- Cd₃BeN₂O (space group P4/mmm, No. 123), cell parameters taken from Ca₃BeN₂O: AM05 mean density of states in a window of roughly ±0.2 eV centred on E_F 0.107 states/eV per atom
- V2CGe (space group P63/mmc), at 9 GPa: DFT-PBEsol mean density of states in a window of roughly ±0.2 eV centred on E_F 0.634 states/eV per atom
- YCo₂BSi (space group I4mm, No. 107): DFT-HSE06 mean density of states in a window of roughly ±0.2 eV centred on E_F 0.291 states/eV per atom, Voigt–Reuss–Hill shear modulus 119.1 GPa, VRH-averaged elastic modulus E 280.5 GPa, elastic constant C11 357.6 GPa, elastic constant C12 90.23 GPa, elastic constant C13 89.35 GPa
- Heusler ScPd₂In (space group Fm3̄m, No. 225): BEEF-vdW mean density of states in a window of roughly ±0.2 eV centred on E_F 0.544 states/eV per atom, ⟨v_F⟩ 6.116 10⁵ m/s